First-principles data

Formula, Space group, System, Functional, Remark, E_form [eV per atom], observed
Sn2Ni3CoY4, Cm, -, HSE06, doubtful: it includes the strain energy of another functional's geometry, -0.50, -
ZnCd2SeSTe, Cm, -, PBEsol, -, -0.48, -
SnPd5Se2, I4/mmm, "atomically thin sheet, 1 layer", BEEF-vdW, -, -0.34, -
AgAuLaGe2, I-4m2, -, r2SCAN, -, -0.59, -
Ga3InBNP4, Cm, -, PET-MAD-S 1.6 (machine-learned potential), -, -0.29, -
IrCo3Ti2, Pmn2_1, -, PBEsol, -, -0.44, -
Zn3Pt3Sc2Zr, Amm2, -, r2SCAN, -, -0.96, -
In2Ca2LiNaF12, P3, -, TM, doubtful: it includes the strain energy of another functional's geometry, -3.18, -
Sc8Si4Te3Se, R-3m, -, r2SCAN, -, -1.14, -
W2Mo4AlGa, Pmmm, -, PBEsol, -, -0.16, -
α-PbO2-type SnO2, Pbcn, -, LDA, doubtful: it includes the strain energy of another functional's geometry, -1.86, "SnO2 (tetragonal, P42/mnm): formation enthalpy -577.63 kJ/mol (298 K)"
Ti2PSe2, R-3m, -, PET-MAD-S 1.6 (machine-learned potential), doubtful: it includes the strain energy of another functional's geometry, -1.31, -
RuTiHf, Cmcm, -, r2SCAN, -, -0.52, -
Pd25Ge9, P-3, -, OFR2, doubtful: it includes the strain energy of another functional's geometry, -0.43, -
Zn3Ti9C2N, P-3m1, -, SG4, doubtful: it includes the strain energy of another functional's geometry, -0.68, -
SnPt3S2Se6, Pm, "sheet, 1 layer", LDA, doubtful: it includes the strain energy of another functional's geometry, -0.36, -
CuAu2Ca2, Immm, -, PBEsol, -, -0.55, -
Nb2PtTe6, C2/m, -, PET-OMat-S (machine-learned potential), doubtful: it includes the strain energy of another functional's geometry, -0.40, -
AlTiBr2Cl4, P-1, -, PBEsol, -, -1.41, -
Ru2MoNb3, Cmmm, -, PBEsol, -, -0.22, -
ZrSe2Br2, P-1, -, SCAN+rVV10, doubtful: it includes the strain energy of another functional's geometry, -1.39, -
In4SSeTe4, Cm, -, LDA, doubtful: it includes the strain energy of another functional's geometry, -0.30, -
ordered LaTe0.75S0.25, R-3m, -, N12, doubtful: it includes the strain energy of another functional's geometry, -1.65, -
Rb2GeClIBr2, Immm, -, HSE06, -, -1.34, -
Ta3W13, Amm2, -, SCAN, doubtful: it includes the strain energy of another functional's geometry, -0.05, -
Sn4MgZnO6, Pm, -, WC, doubtful: it includes the strain energy of another functional's geometry, -1.39, -
LuLiTe2, P-3m1, -, PET-MAD-S 1.6 (machine-learned potential), -, -1.47, -
Ru3V2Ge2, R3m, -, PET-OMAD-S (machine-learned potential), -, -0.35, -
Mg6Pd5Sn, Immm, -, PBEsol, -, -0.60, -
AlIn2NAs2, P3m1, -, r2SCAN, -, -0.20, -
PdRuCr5Nb, Pmm2, -, RPA@r2SCAN, doubtful: it includes the strain energy of another functional's geometry, 0.10, -
Al2MnTi, P4/mmm, -, r2SCAN, -, -0.39, -